orthorhombic SnPbO2 (space group Pmma), 2D form, 2-layer-thick film / revTPSS / EA: 2.92 eV
NiCr2O4 (space group Fd-3m) / DFT (r2SCAN) (remark: doubtful: the cell's symmetry or starting geometry may have kept it from a lower structure) / DOS near E_F (about ±0.4 eV): 0.479 states/eV per atom / spin polarization near the Fermi level: 100 %
ZnSnO3 (space group C2/m), (001) surface, 15.3 Å film / DFT (PBE) / ⟨d_NN⟩: 1.987 Å / slab thickness between the outermost nuclei: 14.44 Å / smallest interatomic separation: 1.889 Å
orthorhombic Pd3Ni2MnGe3 (space group Amm2) / DFT (r2SCAN) / net magnetization: 0.45 Bohr magnetons per atom
cubic RbCsSb2O6 (space group Fm-3m), barium-for-rubidium substitution (BaRb), 1/4 substitution / DFT (r2SCAN) / DOS near E_F (about ±0.4 eV): 0.031 states/eV per atom
WCoAl (space group P3112), (0001) surface, 8.5 Å film / DFT (PBE) / DOS near E_F (about ±0.2 eV): 0.675 states/eV per atom
Ga4N2PAs (space group P3m1), neutral N vacancy (site 2 of 2), 32-atom cell, from the pure elements / PET-MAD-S 1.6 (machine-learned potential) / defect formation enthalpy ΔH_f: 2.23 eV
ilmenite CdSnO3 (space group R-3), (0001) surface, 15.0 Å film / DFT (PBEsol) / VBM depth below vacuum: 6.41 eV
trigonal ordered In0.75Ga0.25Se (space group P3m1), neutral vacancy on the selenium sublattice (VSe) (site 2 of 4), 32 atoms/cell / HSE06@PBE / computed maximum bandgap in the neighbourhood of the Fermi energy: 0.813 eV / computed ε(lowest unoccupied) − ε(highest occupied): 0.813 eV
MnAl (space group P4/mmm), (110) surface, 7.7 Å film / DFT-LDA / workfunction: 4.67 eV
rhombohedral SnSb2Te4 (space group R-3m) / r2SCAN+rVV10 / computed lowest direct bandgap: 0.190 eV
BiSbSTe2, 2D form / DFT (PBEsol) / EA: 4.52 eV